At the r2SCAN+rVV10 level, the etch step (*O)Si(OH)3 + H2O(g) + H2O(g) → *OH + H2O(g) + Si(OH)4(g) (H2O breaking the last Si-O back bond, with a second H2O as the proton's relay; once the site has reacted with 2 H2O) on a-Si₂N₂O (1.7 NH₂ nm⁻², 3.4 OH nm⁻², 3.4 NH nm⁻²) (at the Si that starts bonded to O at 1.62, O at 1.63, O at 1.63 and O at 1.68 Å, whose 1.68 Å bond breaks, 1.18 nm² cell) (remark: not checked against measurements; one patch of a glass that a learned potential made; one site of one small amorphous model; the surface is metastable, as it has a lower form) shows a coadsorption energy E_coads of both reactant molecules (negative = bound) of -1.50 eV.